Simulation summary

Task: estimate the r²SCAN+U, quasi-harmonic to first order result for CrLi2O3 (C2/m).
Answer: directionally averaged coefficient of linear thermal expansion αL at 300 K from r2SCAN+U 20.1 ×10⁻⁶ K⁻¹, mode-averaged Gruneisen parameter ⟨γ⟩ at T = 300 K calculated with r²SCAN+U 1.95 and r2SCAN+U thermal pressure coefficient at 300 K 7.13 MPa/K

Task: estimate the r²SCAN+U, quasi-harmonic to first order result for Ti4Ni15O24 (P-3m1).
Answer: directionally averaged coefficient of linear thermal expansion αL at 300 K from r2SCAN+U 7.2 ×10⁻⁶ K⁻¹, average linear CTE (300–1000 K, r2SCAN+U) 8.6 ×10⁻⁶ K⁻¹, mode-averaged Gruneisen parameter ⟨γ⟩ at T = 300 K calculated with r²SCAN+U 1.29 and r2SCAN+U thermal pressure coefficient at 300 K 4.05 MPa/K

Task: estimate the r²SCAN+U, quasi-harmonic to first order result for NiMgO2 (R-3m).
Answer: directionally averaged coefficient of linear thermal expansion αL at 300 K from r2SCAN+U 10.0 ×10⁻⁶ K⁻¹, average linear CTE (300–1000 K, r2SCAN+U) 11.9 ×10⁻⁶ K⁻¹, mode-averaged Gruneisen parameter ⟨γ⟩ at T = 300 K calculated with r²SCAN+U 1.57 and r2SCAN+U thermal pressure coefficient at 300 K 5.45 MPa/K

Task: estimate the r²SCAN+U, quasi-harmonic to first order result for CaMn4O5 (R-3m).
Answer: directionally averaged coefficient of linear thermal expansion αL at 300 K from r2SCAN+U 13.3 ×10⁻⁶ K⁻¹, average linear CTE (300–1000 K, r2SCAN+U) 14.5 ×10⁻⁶ K⁻¹, mode-averaged Gruneisen parameter ⟨γ⟩ at T = 300 K calculated with r²SCAN+U 1.89 and r2SCAN+U thermal pressure coefficient at 300 K 5.82 MPa/K

Q: What does r²SCAN+U, quasi-harmonic to first order give for Mo2TaB3O12 (I4_1/amd)?
A: The directionally averaged coefficient of linear thermal expansion αL at 300 K from r2SCAN+U is 3.0 ×10⁻⁶ K⁻¹, the average linear CTE (300–1000 K, r2SCAN+U) is 4.5 ×10⁻⁶ K⁻¹, the mode-averaged Gruneisen parameter ⟨γ⟩ at T = 300 K calculated with r²SCAN+U is 0.83 and the r2SCAN+U thermal pressure coefficient at 300 K is 2.28 MPa/K.

Task: estimate the r²SCAN+U, quasi-harmonic to first order result for MoLiO2 (R-3m).
Answer: directionally averaged coefficient of linear thermal expansion αL at 300 K from r2SCAN+U 15.9 ×10⁻⁶ K⁻¹, average linear CTE (300–1000 K, r2SCAN+U) 18.0 ×10⁻⁶ K⁻¹, mode-averaged Gruneisen parameter ⟨γ⟩ at T = 300 K calculated with r²SCAN+U 1.42 and r2SCAN+U thermal pressure coefficient at 300 K 4.53 MPa/K

Q: What does r²SCAN+U, quasi-harmonic to first order give for NbCrCa2O6 (P2_1/c)?
A: The directionally averaged coefficient of linear thermal expansion αL at 300 K from r2SCAN+U is 8.0 ×10⁻⁶ K⁻¹, the average linear CTE (300–1000 K, r2SCAN+U) is 9.4 ×10⁻⁶ K⁻¹, the mode-averaged Gruneisen parameter ⟨γ⟩ at T = 300 K calculated with r²SCAN+U is 1.54 and the r2SCAN+U thermal pressure coefficient at 300 K is 4.26 MPa/K.

Experimentally, Al2MnO4 (Fd-3m) has a linear thermal expansion coefficient of 7.9 10⁻⁶/K (spinel, mean value).
Q: What does r²SCAN+U, quasi-harmonic to first order give for Al2MnO4 spinel?
A: The directionally averaged coefficient of linear thermal expansion αL at 300 K from r2SCAN+U is 5.7 ×10⁻⁶ K⁻¹, the average linear CTE (300–1000 K, r2SCAN+U) is 7.6 ×10⁻⁶ K⁻¹, the mode-averaged Gruneisen parameter ⟨γ⟩ at T = 300 K calculated with r²SCAN+U is 1.16 and the r2SCAN+U thermal pressure coefficient at 300 K is 3.35 MPa/K.